Simulation summary

ωB97M-V/SMD//B3LYP-D4 with no outer waters predicts that [Ni(NO3)2(H2O)4] (solvent: water) (octahedral, triplet, ligand bound by 2 O; ligand, in any protonation state: nitrate) has an IAO partial charge of Ni of 1.40 e, an average net charge per NO3 ligand from IAO population analysis of -0.84 e, an average H2O ligand charge (IAO) of 0.07 e, a partial charge on the most positive H atom from intrinsic atomic orbital analysis of 0.435 e and a spin population at the Ni center of 1.78.
B2GP-PLYP-D3(BJ)//ωB97X-D3(BJ) predicts that the gas-phase dissociative electron attachment e⁻ + Hf(MeCp)(NMe2)2 → Hf(MeCp)(NMe2) + NMe2⁻ (remark: not checked against measurements; a ground state's spin is unsure) has a 0 K thermochemical threshold energy of 3.62 eV.
hybrid DFT (HSE06) predicts that a silicon–carbon divacancy (V_Si–V_C) in 4H-silicon carbide (P6_3mc, no. 186) (4H polytype, charge 0, spin 1, on the hexagonal site of Si and the quasi-cubic site of C, about Cs symmetry, nucleus: Si with 4 C at 1.83 to 1.91 Å, 1.83 Å from the atom with the most spin, mean of 2 alike, the 2nd highest in isotropic coupling's size of 3 such) (remark: the ground state is unsure; the isotropic part lacks core polarization) has a ²⁹Si A-tensor principal component of least magnitude of 12.3 MHz, a ²⁹Si A-tensor principal component of second-largest magnitude of 12.4 MHz and a silicon-29 hyperfine interaction along the principal axis of strongest coupling of 12.8 MHz.
RPBE//r2SCAN+rVV10 predicts that the etch step *AlCl + *Cl → AlCl2(g) (the Al is an adatom, and takes Cl from the terrace) on NiAl(110) with 6.5 Cl per nm² on the terrace (surface unit cell of 0.92 nm²) (remark: not checked against measurements) has a surface reaction energy before product desorption of -0.31 eV and an E_rxn to the adsorbed product (lowest-energy configuration found) of -0.48 eV.
transition-state theory on optB88-vdW//r2SCAN+rVV10 predicts that Mo(CO)6 adsorbed on a full inhibitor layer of 1,2,4-triazole (bound by triazole + OH* → C2H2N3* + H2O; 3.4 per nm²) on amorphous SiO2 with 4.1 OH/nm² (1.45 nm² surface unit cell) (remark: not checked against measurements; one patch of a glass that a learned potential made; the slab has a lower form; with estimated vibrations) has an activation energy of non-dissociative desorption at 250 °C (Arrhenius) of 0.63 eV, a log10(k_des/s⁻¹) for molecular desorption at 150 °C of 8.9, a log10(k_des/s⁻¹) for molecular desorption at 250 °C of 10.3 and a log10(k_des/s⁻¹) for molecular desorption at 350 °C of 11.3.
LAK + defect scattering theory gives interstitial C in Al2Sc (Fd-3m) (remark: not checked against measurements) a dρ_0/dc (c → 0) of 21.4 μΩ cm per at.%.
LAK on r2SCAN geometries predicts that a Ga atom (bonded to 5 O; to 4 O without the defect; 3.80 Å from the defect) at an O vacancy (charge 0; the missing O was bonded to 2 Ga and 1 Zn; nearest metals Ga at 1.5 Å, Ga at 1.8 Å, Ga at 3.2 Å, Zn at 3.3 Å and Zn at 3.4 Å) in amorphous phase of In-Ga-Zn-O with 1:1:2 cation stoichiometry (remark: such values missed their lab check; a learned potential made the glass; includes a lasting rearrangement of the glass) has a gallium-71 quadrupolar coupling C_Q of 13.0 MHz.
HSE06+D3(BJ) predicts that a Se vacancy near the interface of amorphous HfO2 on monolayer WSe2 (1.6 Å into the monolayer WSe2 from interface 2, at a site bonded to 3 W) (remark: one site in one model; this method missed its lab check; includes rebonding) has a vertical level above valence band of monolayer WSe2 (charge -1 to -2) of 2.01 eV, an ionic relaxation energy in charge state -2 after a vertical transition from charge state -1 of 0.28 eV, a vertical level above valence band of monolayer WSe2 (charge -2 to -1) of 1.48 eV, an ionic relaxation energy in charge state -1 after a vertical transition from charge state -2 of 0.25 eV and a ΔQ (-1/-2) of 7.5 amu^½ Å.
DFT (r2SCAN) gives interstitial Cu at the intrinsic stacking fault on (111) in GaN (F-43m) (charge +1) a Q_Bader(Cu), lowest-energy fault site of 0.46 e, a nearest-neighbour distance of Cu at the lowest-energy site in the fault of 1.984 Å, a QTAIM charge of Cu at a site remote from the fault of 0.45 e and a Cu nearest-neighbour distance far from the fault plane of 2.011 Å.
DFT (r2SCAN) gives tantalum (Im-3m, no. 229) (under uniaxial tension along [210], all other stress components relaxed) a small-strain Young's modulus of 163 GPa.
HSE06 ΔSCF on r2SCAN+rVV10 geometries gives an O atom (in C6MoO6; bonded to C; 2.2 Å above the adsorbate-free surface's top heavy atom; one of 4 alike) of reacted Mo(CO)6 (turned into C6H2MoNO6 (with NH2 from the slab, on Si)) on amorphous Si3N4 slab terminated by NH2 (4.3 nm⁻²) and NH (4.3 nm⁻²) (areal coverage of 0.86 per square nanometer) (remark: its lab check passed, but had no case like this; one small patch, and a learned potential made the glass; the surface is metastable, as it has a lower form; other products may be lower) an O 1s binding energy (referenced to the vacuum level of the adsorbate-free surface, calibrated to one measured line) of 537.28 eV.
rev-vdW-DF2 on r2SCAN+rVV10 geometries gives the reaction Si-CH3 + HCl → Si-Cl + CH4 of one molecule with one Si-CH3 bond in Si30C10O55H30 model of organosilicate glass (SiCOH) with a methyl-to-silicon ratio of 1:3 (at the bond with the lowest TS energy found) (remark: barely checked against measurements; the glass is a bond-switching model; probably about 0.2 eV too low, to judge by coupled cluster on molecules) a reaction barrier measured from the molecule's most stable state beside the bond of 1.89 eV.
ωB97M-V/SMD//B3LYP-D4 predicts that the aqueous cleavage of the Si-Si bond of Si(AsH2)(SiH3)(OH)-SiH3 (a cluster model of silicon with arsenic) by OH⁻ (3 additional explicit H₂O, etchant at 1 mol L⁻¹, associative reaction path) (remark: this method missed its lab check) has a free energy of the pre-reaction complex with respect to the isolated reactants at 25 °C of -13.7 kJ/mol, a ΔG‡(TS1) vs. separated reactants (Si–O formation, 25 °C) of 40.9 kJ/mol, a Gibbs free energy of the first intermediate (adduct) relative to the separated reactants at 25 °C of 1.5 kJ/mol, a ΔG_TS2 (Si-Si breaking, T = 25 °C, relative to the free reactants) of 20.9 kJ/mol, a ΔG of the second intermediate vs. separated reactants (bond broken, new group bound to the center, 25 °C) of -2.1 kJ/mol and a free energy of the third activated complex (H transfer) relative to the sum of the individual reactant free energies at 25 °C of -1.5 kJ/mol.
ωB97X-D3(BJ) gives gaseous GaHBr (name: bromohydridogallium) a q_Hirshfeld(Ga) of 0.31 e, a q_Hirshfeld(H) of -0.10 e, a q_Hirshfeld(Br) of -0.22 e, a Hirshfeld spin population on the Ga atom of 0.71, a Hirshfeld spin population on the H atom of 0.16 and a Hirshfeld spin population on the Br atom of 0.13.
HSE06 ΔSCF on r2SCAN geometries gives a vacancy–Si defect pair (V_Zn–Si_Ga) in IGZO (P2/m, no. 10) (Ga and Zn ordered in rows, charge -1, atom: Si with 4 O at 1.62 to 1.68 Å, part of the defect) (remark: such values missed their lab check; the frozen core may make Si's shifts 10 to 20% too large) a Si 2p XPS chemical shift vs. Si on the Ga site (q = +1) of -0.82 eV.
(RPA+rSE)@PBEsol//r2SCAN+rVV10 gives the reaction O(surface) + 2 HF(g) → 2 F(surface) + H2O(g) on initially bare a-Al2O3 after replacement of 7.2 O/nm² with F (2 F per O replaced) (surface unit cell of 1.11 nm²) (remark: not checked against measurements; a rebuilt layer, which a real surface needn't reach; one patch of a glass that a learned potential made; the slab may be too thin) a mean energy change of the reaction on going from zero to this coverage of -1.95 eV.